Relaxed structures from a DFT study of Sb on Ge's site at the 90° Shockley partial in Ge (Fd-3m)

They can include metastable forms and reference structures, such as a clean host or a free molecule. Learned potentials proposed many of the starting structures, and made any amorphous part.

The defect in the dipole's cell (Ge575Sb, charge -1), relaxed in r2SCAN:
576
Lattice="19.6666 -19.7399 -0.006 21.9507 19.7399 -0.0039 0 0 16.0607" pbc="T T T"
Ge 17.185 -13.564 0.033
Ge 24.107 -13.561 0.037
Ge 19.496 -12.741 0.028
Ge 26.372 -12.69 0.032
Ge 12.452 -10.293 0.024
Ge 7.801 -6.953 0.046
Ge 10.132 -6.045 0.043
Ge 32.068 3.503 0.044
Ge 32.067 6.029 0.032
Ge 34.402 6.94 0.032
Ge 27.413 9.455 -0.001
Ge 22.746 10.281 -0.006
Ge 29.755 10.281 0.023
Ge 15.833 12.706 0.022
Ge 22.714 12.743 0.028
Ge 18.103 13.57 0.028
Ge 25.026 13.565 0.039
Ge 21.941 -16.858 0.085
Ge 17.287 -16.025 0.067
Ge 10.121 -3.522 0.067
Ge 33.14 -2.996 0.076
Ge 5.281 -2.872 0.103
Ge 39.628 -0.415 0.145
Ge 36.931 2.871 0.072
Ge 9.041 3.03 0.115
Ge 4.543 3.727 0.093
Ge 18.006 16.023 0.072
Ge 24.925 16.026 0.078
Ge 20.277 16.863 0.078
Ge 2.597 0.421 0.178
Ge 37.268 0.409 0.182
Ge 4.95 -0.41 0.254
Ge 32.609 -0.616 0.378
Ge 9.493 0.652 0.542
Ge 11.863 0.669 1.494
Ge 30.286 -0.632 1.573
Ge 16.438 -0.415 1.778
Ge 29.775 -10.222 1.947
Ge 32.083 -7.087 1.945
Ge 27.52 -6.185 1.937
Ge 20.762 -3.705 1.921
Ge 27.577 -3.748 1.91
Ge 13.727 -3.631 1.901
Ge 29.885 -3.027 1.889
Ge 16.128 -2.865 1.901
Ge 23.091 -2.863 1.921
Ge 23.342 -0.407 1.886
Ge 18.794 0.413 1.852
Ge 25.679 0.429 1.862
Ge 19.094 2.865 1.903
Ge 26.054 2.874 1.925
Ge 12.307 3.051 1.868
Ge 28.457 3.65 1.936
Ge 21.427 3.707 1.921
Ge 14.619 3.757 1.886
Ge 14.678 6.197 1.928
Ge 16.979 7 1.947
Ge 10.122 7.104 1.944
Ge 13.667 -13.596 2.047
Ge 20.665 -13.564 2.042
Ge 15.993 -12.751 2.034
Ge 22.957 -12.733 2.038
Ge 15.968 -10.278 2.003
Ge 22.916 -10.278 1.998
Ge 18.297 -9.459 1.994
Ge 11.287 -9.428 2.033
Ge 25.205 -9.435 1.99
Ge 18.328 -6.993 1.957
Ge 25.222 -6.991 1.956
Ge 11.303 -6.917 2.039
Ge 20.656 -6.167 1.954
Ge 34.351 -6.231 2.024
Ge 13.66 -6.117 1.957
Ge 28.535 6.129 1.976
Ge 21.541 6.169 1.953
Ge 30.901 6.913 2.03
Ge 23.872 6.996 1.965
Ge 16.999 9.445 1.982
Ge 30.919 9.423 2.033
Ge 23.908 9.46 1.998
Ge 12.432 10.24 1.952
Ge 19.291 10.286 1.993
Ge 26.238 10.278 2.011
Ge 19.253 12.741 2.029
Ge 26.215 12.751 2.042
Ge 21.548 13.57 2.04
Ge 18.484 -16.851 2.081
Ge 20.774 -16.021 2.082
Ge 6.59 -6.15 2.059
Ge 34.286 -3.796 2.067
Ge 6.513 -3.674 2.096
Ge 36.518 -2.883 2.077
Ge 8.83 -2.77 2.113
Ge 40.749 0.425 2.145
Ge 33.371 2.76 2.077
Ge 5.693 2.895 2.111
Ge 35.692 3.668 2.068
Ge 7.913 3.827 2.11
Ge 7.852 6.258 2.05
Ge 21.444 16.026 2.078
Ge 23.736 16.855 2.092
Ge 1.481 -0.42 2.173
Ge 36.14 -0.432 2.207
Ge 33.731 0.3 2.341
Ge 6.064 0.444 2.283
Ge 8.439 -0.326 2.477
Ge 12.924 -0.311 3.579
Ge 29.254 0.313 3.669
Ge 26.855 -0.413 3.815
Ge 15.319 0.426 3.759
Ge 28.629 -7.02 3.946
Ge 30.943 -6.312 3.942
Ge 30.944 -3.911 3.914
Ge 17.275 -3.701 3.917
Ge 24.213 -3.689 3.929
Ge 19.632 -2.876 3.925
Ge 26.529 -2.861 3.911
Ge 12.557 -2.762 3.899
Ge 19.903 -0.42 3.874
Ge 22.248 0.428 3.897
Ge 29.636 2.766 3.923
Ge 15.666 2.872 3.886
Ge 22.555 2.882 3.929
Ge 17.984 3.697 3.913
Ge 24.916 3.709 3.939
Ge 11.258 3.935 3.901
Ge 11.262 6.337 3.94
Ge 13.577 7.04 3.941
Ge 17.188 -13.561 4.046
Ge 19.499 -12.738 4.043
Ge 26.375 -12.686 4.046
Ge 12.454 -10.288 4.039
Ge 19.463 -10.276 4.006
Ge 26.341 -10.253 4.001
Ge 14.792 -9.452 4.007
Ge 21.773 -9.447 4
Ge 28.63 -9.438 3.958
Ge 14.822 -6.968 3.97
Ge 21.802 -6.987 3.966
Ge 17.174 -6.168 3.96
Ge 24.111 -6.147 3.96
Ge 32.075 6.041 4.047
Ge 18.09 6.156 3.951
Ge 25.025 6.174 3.972
Ge 34.407 6.948 4.047
Ge 20.401 6.994 3.964
Ge 27.379 6.975 3.987
Ge 13.578 9.459 3.961
Ge 20.435 9.454 3.996
Ge 27.412 9.457 4.017
Ge 15.868 10.271 3.992
Ge 22.746 10.282 4.008
Ge 29.753 10.288 4.04
Ge 15.833 12.706 4.03
Ge 22.715 12.743 4.041
Ge 18.104 13.57 4.04
Ge 21.945 -16.856 4.096
Ge 17.292 -16.022 4.079
Ge 24.11 -13.557 4.051
Ge 7.8 -6.949 4.062
Ge 10.131 -6.044 4.059
Ge 10.121 -3.521 4.082
Ge 33.169 -3.009 4.097
Ge 5.284 -2.872 4.116
Ge 36.936 2.875 4.083
Ge 9.041 3.03 4.13
Ge 32.086 3.518 4.055
Ge 4.546 3.73 4.106
Ge 25.027 13.564 4.054
Ge 18.006 16.022 4.08
Ge 24.928 16.025 4.091
Ge 20.278 16.864 4.089
Ge 39.637 -0.413 4.153
Ge 2.61 0.424 4.18
Ge 37.278 0.413 4.187
Ge 4.957 -0.41 4.262
Ge 32.718 -0.624 4.476
Ge 9.49 0.652 4.559
Ge 11.86 0.669 5.511
Ge 30.377 -0.634 5.597
Ge 16.433 -0.415 5.794
Ge 20.773 -3.7 5.934
Ge 27.595 -3.732 5.924
Ge 13.725 -3.631 5.916
Ge 29.911 -3.02 5.907
Ge 16.125 -2.865 5.917
Ge 23.106 -2.857 5.934
Ge 23.397 -0.404 5.886
Ge 18.788 0.415 5.869
Ge 25.763 0.418 5.855
Ge 19.092 2.867 5.92
Ge 26.074 2.869 5.936
Ge 12.306 3.05 5.884
Ge 28.481 3.631 5.945
Ge 21.426 3.71 5.938
Ge 14.618 3.758 5.902
Ge 14.677 6.198 5.944
Ge 16.001 -12.744 6.049
Ge 15.973 -10.272 6.018
Ge 22.922 -10.272 6.012
Ge 29.776 -10.218 5.963
Ge 18.302 -9.454 6.009
Ge 11.288 -9.425 6.049
Ge 25.211 -9.428 6.005
Ge 32.084 -7.077 5.962
Ge 18.334 -6.989 5.972
Ge 25.232 -6.982 5.971
Ge 20.663 -6.162 5.968
Ge 27.531 -6.172 5.951
Ge 34.36 -6.241 6.039
Ge 13.66 -6.116 5.972
Ge 28.545 6.117 5.987
Ge 21.54 6.171 5.97
Ge 30.905 6.919 6.044
Ge 16.978 7 5.962
Ge 23.87 6.997 5.982
Ge 10.122 7.107 5.959
Ge 17 9.444 5.994
Ge 30.919 9.427 6.047
Ge 23.907 9.462 6.014
Ge 12.432 10.248 5.967
Ge 19.293 10.284 6.007
Ge 26.237 10.279 6.028
Ge 19.257 12.738 6.04
Ge 18.493 -16.846 6.091
Ge 20.782 -16.016 6.095
Ge 13.677 -13.585 6.062
Ge 20.671 -13.559 6.055
Ge 22.962 -12.728 6.052
Ge 11.302 -6.915 6.054
Ge 6.589 -6.148 6.076
Ge 34.306 -3.812 6.085
Ge 6.512 -3.673 6.113
Ge 36.533 -2.886 6.092
Ge 8.829 -2.77 6.128
Ge 40.787 0.433 6.136
Ge 33.391 2.778 6.09
Ge 5.692 2.896 6.126
Ge 35.709 3.681 6.08
Ge 7.912 3.828 6.126
Ge 7.853 6.259 6.066
Ge 26.214 12.752 6.059
Ge 21.551 13.568 6.052
Ge 21.45 16.024 6.087
Ge 23.74 16.855 6.102
Ge 1.504 -0.418 6.174
Ge 36.198 -0.429 6.225
Ge 6.058 0.444 6.299
Ge 33.822 0.337 6.398
Ge 8.435 -0.326 6.494
Ge 12.921 -0.312 7.596
Ge 29.338 0.293 7.741
Ge 26.91 -0.408 7.839
Ge 15.316 0.426 7.774
Ge 30.961 -3.892 7.942
Ge 17.278 -3.699 7.93
Ge 24.226 -3.682 7.943
Ge 19.636 -2.874 7.935
Ge 26.546 -2.852 7.929
Ge 12.556 -2.763 7.915
Ge 19.918 -0.419 7.877
Ge 22.271 0.425 7.893
Ge 29.654 2.761 7.943
Ge 15.665 2.872 7.901
Ge 22.563 2.88 7.939
Ge 17.983 3.699 7.928
Ge 24.925 3.702 7.948
Ge 11.258 3.935 7.916
Ge 19.469 -10.271 8.021
Ge 26.343 -10.249 8.017
Ge 14.796 -9.448 8.021
Ge 21.779 -9.442 8.015
Ge 28.632 -9.431 7.973
Ge 14.824 -6.965 7.984
Ge 21.808 -6.982 7.98
Ge 28.634 -7.01 7.964
Ge 30.948 -6.296 7.961
Ge 17.176 -6.165 7.973
Ge 24.118 -6.141 7.974
Ge 18.089 6.159 7.967
Ge 25.029 6.169 7.984
Ge 11.262 6.337 7.955
Ge 13.576 7.044 7.956
Ge 20.4 6.996 7.98
Ge 27.385 6.966 7.999
Ge 13.577 9.464 7.977
Ge 20.433 9.456 8.013
Ge 27.414 9.451 8.03
Ge 15.872 10.264 8.007
Ge 22.745 10.283 8.025
Ge 15.841 12.696 8.043
Ge 21.943 -16.855 8.113
Ge 17.307 -16.013 8.092
Ge 17.198 -13.552 8.06
Ge 24.11 -13.556 8.067
Ge 19.507 -12.732 8.057
Ge 26.376 -12.683 8.062
Ge 12.457 -10.283 8.054
Ge 7.8 -6.95 8.078
Ge 10.13 -6.045 8.074
Ge 10.119 -3.521 8.098
Ge 33.193 -2.994 8.1
Ge 5.281 -2.871 8.133
Ge 39.706 -0.411 8.144
Ge 36.955 2.886 8.094
Ge 9.04 3.03 8.146
Ge 32.096 3.535 8.061
Ge 4.545 3.73 8.123
Ge 32.081 6.051 8.059
Ge 34.415 6.955 8.062
Ge 29.754 10.285 8.056
Ge 22.713 12.745 8.058
Ge 18.111 13.562 8.053
Ge 25.025 13.567 8.07
Ge 18.023 16.012 8.088
Ge 24.926 16.027 8.107
Ge 20.293 16.861 8.1
Ge 2.6 0.423 8.2
Ge 37.385 0.435 8.161
Ge 4.951 -0.409 8.281
Ge 32.753 -0.606 8.455
Ge 9.487 0.652 8.575
Ge 11.858 0.669 9.527
Ge 30.425 -0.605 9.747
Ge 16.438 -0.415 9.804
Ge 20.774 -3.699 9.946
Ge 27.604 -3.722 9.945
Ge 13.726 -3.631 9.931
Ge 29.921 -2.999 9.936
Ge 16.128 -2.864 9.93
Ge 23.106 -2.857 9.945
Ge 23.395 -0.405 9.894
Ge 18.796 0.414 9.874
Ge 25.76 0.413 9.861
Ge 19.095 2.866 9.932
Ge 26.076 2.864 9.949
Ge 12.306 3.05 9.899
Ge 21.428 3.708 9.947
Ge 14.617 3.758 9.916
Ge 15.979 -10.264 10.032
Ge 22.922 -10.272 10.028
Ge 29.777 -10.217 9.977
Ge 18.306 -9.449 10.024
Ge 25.212 -9.426 10.02
Ge 32.081 -7.068 9.982
Ge 18.336 -6.985 9.986
Ge 25.233 -6.98 9.987
Ge 20.664 -6.16 9.982
Ge 27.533 -6.165 9.969
Ge 13.661 -6.117 9.987
Ge 28.483 3.623 9.96
Ge 28.547 6.11 10.002
Ge 14.677 6.198 9.958
Ge 21.541 6.17 9.982
Ge 16.977 7.002 9.98
Ge 23.873 6.995 9.994
Ge 10.122 7.108 9.974
Ge 16.999 9.447 10.015
Ge 23.907 9.461 10.028
Ge 12.432 10.253 9.984
Ge 19.292 10.285 10.025
Ge 26.237 10.278 10.04
Ge 18.489 -16.847 10.111
Ge 20.779 -16.017 10.113
Ge 13.691 -13.568 10.076
Ge 20.67 -13.56 10.072
Ge 16.013 -12.734 10.064
Ge 22.961 -12.728 10.068
Ge 11.289 -9.427 10.064
Ge 11.303 -6.916 10.069
Ge 34.367 -6.252 10.05
Ge 6.588 -6.149 10.091
Ge 34.324 -3.827 10.076
Ge 6.51 -3.673 10.129
Ge 36.553 -2.901 10.098
Ge 8.827 -2.77 10.144
Ge 33.426 2.804 10.075
Ge 5.691 2.896 10.142
Ge 35.731 3.706 10.092
Ge 7.911 3.828 10.141
Ge 7.852 6.26 10.081
Ge 30.907 6.911 10.061
Ge 30.921 9.423 10.063
Ge 19.255 12.74 10.06
Ge 26.213 12.751 10.073
Ge 21.549 13.57 10.071
Ge 21.448 16.026 10.108
Ge 23.738 16.856 10.122
Ge 1.494 -0.418 10.202
Ge 36.346 -0.437 10.176
Ge 34.06 0.403 10.211
Ge 40.773 0.43 10.173
Ge 6.054 0.443 10.317
Ge 8.432 -0.326 10.51
Ge 12.925 -0.312 11.609
Ge 29.224 0.285 11.808
Ge 15.321 0.425 11.787
Ge 17.278 -3.7 11.944
Ge 19.636 -2.875 11.949
Ge 26.527 -2.865 11.948
Ge 12.557 -2.763 11.929
Ge 19.913 -0.42 11.888
Ge 26.839 -0.418 11.877
Ge 22.261 0.425 11.899
Ge 15.667 2.872 11.915
Ge 17.985 3.697 11.942
Ge 11.258 3.936 11.931
Ge 19.465 -10.275 12.037
Ge 26.339 -10.254 12.032
Ge 14.794 -9.452 12.036
Ge 21.774 -9.447 12.03
Ge 28.627 -9.439 11.988
Ge 14.823 -6.968 11.999
Ge 21.802 -6.987 11.995
Ge 28.623 -7.021 11.98
Ge 30.934 -6.304 11.986
Ge 17.175 -6.167 11.988
Ge 24.11 -6.148 11.99
Ge 30.926 -3.9 11.976
Ge 24.213 -3.691 11.957
Ge 29.626 2.743 11.969
Ge 22.56 2.879 11.952
Ge 24.922 3.702 11.957
Ge 18.09 6.157 11.982
Ge 25.028 6.169 11.997
Ge 11.262 6.338 11.969
Ge 13.577 7.042 11.97
Ge 20.402 6.994 11.994
Ge 27.383 6.969 12.009
Ge 13.578 9.462 11.989
Ge 20.434 9.455 12.029
Ge 27.413 9.453 12.043
Ge 15.869 10.271 12.028
Ge 22.746 10.282 12.039
Ge 21.941 -16.857 12.131
Ge 17.296 -16.02 12.112
Ge 17.192 -13.559 12.078
Ge 24.108 -13.559 12.083
Ge 19.502 -12.737 12.074
Ge 26.373 -12.687 12.077
Ge 12.455 -10.29 12.07
Ge 7.8 -6.951 12.093
Ge 10.131 -6.045 12.089
Ge 10.12 -3.521 12.113
Ge 33.196 -3.099 12.104
Ge 5.28 -2.871 12.15
Ge 36.939 2.882 12.115
Ge 32.088 3.488 12.071
Ge 4.543 3.728 12.139
Ge 32.082 6.021 12.069
Ge 34.411 6.944 12.077
Ge 29.754 10.284 12.07
Ge 15.836 12.707 12.07
Ge 22.713 12.744 12.074
Ge 18.108 13.566 12.074
Ge 25.025 13.566 12.085
Ge 18.017 16.017 12.116
Ge 24.924 16.027 12.124
Ge 20.286 16.865 12.122
Sb 32.646 -0.535 12.247
Ge 39.667 -0.41 12.187
Ge 2.595 0.422 12.224
Ge 37.324 0.424 12.224
Ge 9.04 3.03 12.161
Ge 4.947 -0.41 12.3
Ge 9.489 0.651 12.589
Ge 11.861 0.669 13.541
Ge 16.44 -0.415 13.82
Ge 13.727 -3.632 13.945
Ge 16.128 -2.865 13.945
Ge 30.272 -0.592 13.85
Ge 23.355 -0.406 13.914
Ge 18.797 0.412 13.89
Ge 25.699 0.421 13.881
Ge 19.095 2.865 13.947
Ge 12.307 3.05 13.913
Ge 14.619 3.757 13.931
Ge 15.972 -10.275 14.048
Ge 22.913 -10.281 14.043
Ge 29.775 -10.22 13.992
Ge 18.3 -9.456 14.039
Ge 25.202 -9.439 14.036
Ge 32.081 -7.082 13.994
Ge 18.331 -6.991 14.002
Ge 25.216 -6.997 14.003
Ge 20.659 -6.165 13.998
Ge 27.511 -6.19 13.986
Ge 13.661 -6.118 14.002
Ge 27.573 -3.756 13.961
Ge 20.767 -3.703 13.962
Ge 29.866 -2.998 13.963
Ge 23.097 -2.861 13.961
Ge 26.061 2.868 13.966
Ge 28.466 3.64 13.971
Ge 21.428 3.706 13.962
Ge 28.54 6.121 14.016
Ge 14.678 6.197 13.972
Ge 21.542 6.169 13.998
Ge 16.979 7 13.994
Ge 23.873 6.995 14.008
Ge 10.121 7.106 13.989
Ge 16.999 9.446 14.03
Ge 23.908 9.46 14.043
Ge 12.433 10.243 13.997
Ge 19.291 10.285 14.04
Ge 18.484 -16.851 14.129
Ge 20.774 -16.021 14.13
Ge 13.674 -13.59 14.093
Ge 20.665 -13.565 14.088
Ge 15.998 -12.747 14.08
Ge 22.956 -12.735 14.084
Ge 11.288 -9.429 14.079
Ge 11.303 -6.918 14.084
Ge 34.354 -6.234 14.076
Ge 6.589 -6.149 14.106
Ge 34.307 -3.8 14.14
Ge 6.511 -3.673 14.144
Ge 36.536 -2.882 14.122
Ge 33.378 2.78 14.123
Ge 35.699 3.676 14.114
Ge 7.852 6.258 14.096
Ge 30.906 6.902 14.07
Ge 30.921 9.416 14.075
Ge 26.238 10.278 14.055
Ge 19.254 12.74 14.078
Ge 26.214 12.751 14.088
Ge 21.548 13.569 14.087
Ge 21.444 16.026 14.126
Ge 23.735 16.855 14.139
Ge 8.829 -2.77 14.159
Ge 1.484 -0.419 14.225
Ge 36.183 -0.43 14.229
Ge 40.757 0.426 14.202
Ge 5.691 2.895 14.157
Ge 7.912 3.827 14.156
Ge 6.057 0.443 14.332
Ge 33.805 0.338 14.427
Ge 8.435 -0.326 14.525
Ge 12.927 -0.312 15.624
Ge 29.08 0.342 15.785
Ge 15.323 0.425 15.802
Ge 12.558 -2.763 15.944
Ge 19.905 -0.421 15.912
Ge 26.745 -0.419 15.902
Ge 22.249 0.426 15.929
Ge 15.667 2.872 15.93
Ge 11.259 3.935 15.946
Ge 26.336 -10.257 16.047
Ge 21.769 -9.452 16.046
Ge 28.625 -9.445 16.004
Ge 14.821 -6.97 16.015
Ge 21.795 -6.992 16.012
Ge 28.621 -7.028 15.992
Ge 30.935 -6.324 15.994
Ge 17.173 -6.169 16.004
Ge 24.102 -6.154 16.006
Ge 30.926 -3.927 15.962
Ge 17.275 -3.702 15.961
Ge 24.199 -3.697 15.977
Ge 19.633 -2.877 15.967
Ge 26.51 -2.874 15.961
Ge 29.599 2.77 15.986
Ge 22.555 2.88 15.971
Ge 17.986 3.696 15.958
Ge 24.915 3.706 15.977
Ge 18.091 6.156 15.997
Ge 25.026 6.172 16.014
Ge 11.263 6.337 15.984
Ge 13.578 7.039 15.985
Ge 20.402 6.993 16.009
Ge 27.38 6.974 16.027
Ge 13.578 9.458 16.005
Ge 20.434 9.454 16.043
Ge 15.868 10.271 16.041
Ge 19.46 -10.28 16.052
Ge 14.791 -9.455 16.052
